Computed values

When the initial uptake of (1-ethyl-1,4-cyclohexadiene)(ethylbenzene)ruthenium after the inhibitor butylphosphonic acid (100 Pa; a full layer wherever it stays) on clean Ru(0001) vs. amorphous SiO2 with 4.1 OH/nm² (precursor at 10 Pa) is calculated with transition-state theory on r²SCAN+rVV10 (no better than guessing on published processes) (remark: this method missed its lab check on sticking probabilities; first steps on ideal surfaces, not a film's selectivity; one patch of a glass that a learned potential made; the reference surface relaxed to a lower form; the slab has a lower form; this approach missed its lab check on selectivity; uptake on Ru(0001) may be too low; uptake on SiO2 may be too low), the log10 of the uptake rate ratio of Ru(0001) to SiO2 at 150 °C is -44.0 and the log10 of the uptake rate ratio of Ru(0001) to SiO2 at 250 °C is -36.5.